crystal & symmetry & case & functional & remark & result & lab value \\
\hline
Al2C2Ca & P-3m1 & - & PBEsol on HSE06 bands + spin-orbit coupling & - & isotropic average of the electron mobility at room temperature 199.9 cm²/(V s); ab-plane electron mobility μ_e at room temperature 264.8 cm²/(V s); mobility of electrons parallel to the c axis at room temperature 70.02 cm²/(V s); average electron mobility μ_e parallel to the strain plane at room temperature 264.8 cm²/(V s); μ_n (300 K, normal to strain plane) 70.02 cm²/(V s); directionally averaged hole mobility at room temperature 80.29 cm²/(V s) & - \\
PtSSe3Zr & P3m1 & biaxially strained by +2.25% in the (0001) plane & r2SCAN+D3(BJ) & - & a 3.796 Å; unit-cell parameter c 11.28 Å; density 6.550 g/cm3; avg. NN distance r_NN 2.574 Å; shortest Zr–neighbor distance in the first coordination shell 2.577 Å; longest Zr–neighbour distance in the first coordination sphere 2.708 Å & - \\
L12 Pd3Y & Pm-3m & - & HSE06 & - & calculated electronic band gap 0.00 eV & band gap 0 eV (a metal, no gap) \\
Ni3Rh & Pm-3m & - & LDA & - & D(E) averaged from about 0.4 eV below to about 0.4 eV above E_F 1.804 states/eV per atom; spin polarisation of the electronic states near the Fermi level -25.44 %; maximum spin magnetic moment on a single atom 0.550 Bohr magnetons & - \\
nickel(II) perrhenate & P-3m1 & - & LDA+U & - & magnetic moment per atom 0.18 μB/atom & - \\
In2NAs & Pmc21 & - & HSE06 & doubtful: it includes the strain energy of another functional's geometry & formation energy from the elements -0.02 eV/atom & - \\
AuEuMg2 & Cmcm & - & r2SCAN & - & D(E) averaged from about 0.2 eV below to about 0.2 eV above E_F 0.873 states/eV per atom; spin polarisation of the electronic states near the Fermi level 39.88 %; shear modulus (VRH average) 23.69 GPa; VRH Young's modulus 60.42 GPa; maximum spin magnetic moment on a single atom 6.909 Bohr magnetons; Hill-averaged Poisson ratio 0.275 & - \\
CuHfMo & P4/nmm & - & r2SCAN & - & density 11.61 g/cm3; avg. NN distance r_NN 2.692 Å; a 3.237 Å; unit-cell parameter c 9.229 Å; mean distance between the hafnium site and the 9 closest atoms 2.806 Å & - \\